Simulation summary

DFT-r2SCAN gives YIrO4 (P21/c) a maximum on-site magnetic moment of 0.68 μ_B, a magnetization of 0.00 T and an energy by which FM order is favored over the best competing order of -60 meV per magnetic atom.
r2SCAN+U predicts that MnP3O9 (Cc, monoclinic) (remark: the magnetic order is undecided) has a maximum on-site magnetic moment of 3.38 μ_B, a magnetization of 0.10 T and an energy by which FM order is favored over the best competing order of 0.0 meV per magnetic atom.
DFT-r2SCAN predicts that Ce2Ni3Si5 (Ibam, orthorhombic) has a maximum on-site magnetic moment of 0.73 μ_B, a magnetization of 0.00 T, a spin polarization ratio at the Fermi energy (absolute value) of 0.00 % and an energy by which FM order is favored over the best competing order of -11 meV per magnetic atom.
r2SCAN+rVV10 predicts that Hg8Zn3MnSe12 (P1, triclinic) has a maximum on-site magnetic moment of 4.23 μ_B, a magnetization of 0.00 T and an energy by which FM order is favored over the best competing order of -4 meV per magnetic atom.
DFT-r2SCAN predicts that La4PdSi3 (Pmm2, orthorhombic) (remark: the magnetic order is undecided) has a maximum on-site magnetic moment of 0.15 μ_B, a magnetization of 0.00 T, a spin polarization ratio at the Fermi energy (absolute value) of 33 % and an energy by which FM order is favored over the best competing order of 1 meV per magnetic atom.
DFT-r2SCAN predicts that D019 Co3Pt (P6_3/mmc, hexagonal) has a maximum on-site magnetic moment of 2.05 μ_B, a magnetization of 1.47 T, a spin polarization ratio at the Fermi energy (absolute value) of 43 % and an energy by which FM order is favored over the best competing order of 98 meV per magnetic atom. Experiment gives Co3Pt (P63/mmc) a saturation magnetisation of 1.382 T (hexagonal).
r2SCAN+U predicts that CrUO4 (Pbcn, orthorhombic) has a maximum on-site magnetic moment of 2.39 μ_B, a magnetization of 0.63 T and an energy by which FM order is favored over the best competing order of 4 meV per magnetic atom.
r2SCANh predicts that Y17Zr6TiO36 (P1) (remark: the magnetic order is undecided) has a maximum on-site magnetic moment of 1.31 μ_B and a magnetization of 0.01 T.
DFT-r2SCAN predicts that Mo4Cr (I4/m) has a maximum on-site magnetic moment of 1.53 μ_B, a magnetization of 0.00 T, a spin polarization ratio at the Fermi energy (absolute value) of 0.00 % and an energy by which FM order is favored over the best competing order of -65 meV per magnetic atom.
DFT-r2SCAN gives Ce4Pd3Sb8 (P-4m2, tetragonal) a maximum on-site magnetic moment of 0.93 μ_B, a magnetization of 0.00 T, a spin polarization ratio at the Fermi energy (absolute value) of 0.00 % and an energy by which FM order is favored over the best competing order of -17 meV per magnetic atom.
DFT-r2SCAN gives La6BiSe3 (P2_1/m, monoclinic) (remark: the magnetic order is undecided) a maximum on-site magnetic moment of 0.19 μ_B, a magnetization of 0.05 T, a spin polarization ratio at the Fermi energy (absolute value) of 22 % and an energy by which FM order is favored over the best competing order of -1 meV per magnetic atom.
DFT-r2SCAN predicts that Dy2FeN3 (Immm) (remark: 4f moments left out) has a maximum on-site magnetic moment of 2.21 μ_B, a magnetization of 0.00 T and an energy by which FM order is favored over the best competing order of -190 meV per magnetic atom.
r2SCANh gives AlTi15O32 (P-4m2, tetragonal) (remark: the magnetic order is undecided) a maximum on-site magnetic moment of 0.19 μ_B and a magnetization of 0.02 T.
DFT-r2SCAN predicts that Sc7Al8TaF48 (P-1) (remark: the magnetic order is undecided) has a maximum on-site magnetic moment of 0.87 μ_B, a magnetization of 0.03 T and an energy by which FM order is favored over the best competing order of 0.0 meV per magnetic atom.
DFT-HSE06 predicts that MnFe8Ga7Te8O48 (C2, monoclinic) has a maximum on-site magnetic moment of 4.13 μ_B, a magnetization of 0.09 T and an energy by which FM order is favored over the best competing order of -28 meV per magnetic atom.
DFT-r2SCAN predicts that Co3Ga (Fm-3m, cubic) has a maximum on-site magnetic moment of 2.12 μ_B, a magnetization of 1.28 T, a spin polarization ratio at the Fermi energy (absolute value) of 61 % and an energy by which FM order is favored over the best competing order of 73.5 meV per magnetic atom.
DFT-r2SCAN gives Ti5Te (C2/m) a maximum on-site magnetic moment of 0.67 μ_B, a magnetization of 0.00 T, a spin polarization ratio at the Fermi energy (absolute value) of 0.00 % and an energy by which FM order is favored over the best competing order of -14 meV per magnetic atom.
r2SCAN+rVV10 gives V5Ge3 (I4/mcm, tetragonal) a maximum on-site magnetic moment of 0.96 μ_B, a magnetization of 0.00 T, a spin polarization ratio at the Fermi energy (absolute value) of 0.00 % and an energy by which FM order is favored over the best competing order of -15 meV per magnetic atom.
r2SCANh gives Li16Tl15Zn16PdS32 (P1, triclinic) (remark: the magnetic order is undecided) a maximum on-site magnetic moment of 0.65 μ_B and a magnetization of 0.01 T.
r2SCAN+U predicts that MnGa7Mo8O32 (Fmm2) has a maximum on-site magnetic moment of 3.43 μ_B, a magnetization of 0.00 T and an energy by which FM order is favored over the best competing order of -5 meV per magnetic atom.
DFT-r2SCAN predicts that Sc2C (P-3m1, trigonal) has a maximum on-site magnetic moment of 0.10 μ_B, a magnetization of 0.00 T, a spin polarization ratio at the Fermi energy (absolute value) of 0.00 % and an energy by which FM order is favored over the best competing order of -26 meV per magnetic atom.
DFT-r2SCAN gives Nd3GdAl4O12 (Pm) (remark: 4f moments left out; the magnetic order is undecided) a maximum on-site magnetic moment of 6.88 μ_B, a magnetization of 0.39 T and an energy by which FM order is favored over the best competing order of 0.0 meV per magnetic atom.
PBE0 predicts that MgIn7Si4F24 (P-43m) has a maximum on-site magnetic moment of 0.45 μ_B and a magnetization of 0.00 T.
DFT-r2SCAN predicts that EuPb (P4/mmm, tetragonal) has a maximum on-site magnetic moment of 6.96 μ_B, a magnetization of 0.00 T, a spin polarization ratio at the Fermi energy (absolute value) of 0.00 % and an energy by which FM order is favored over the best competing order of -42 meV per magnetic atom.